First-principles data

amorphous Zr1O1.71N0.19 on Si by dielectric-dependent PBE0 (remark: a learned potential made the glass; this method failed its lab check) -> computed insulator gap 4.737 eV
ML MoTe₂ covered by a-SiZrO₄ by dielectric-dependent PBE0 (remark: a learned potential made the glass; this method failed its lab check) -> computed insulator gap 7.308 eV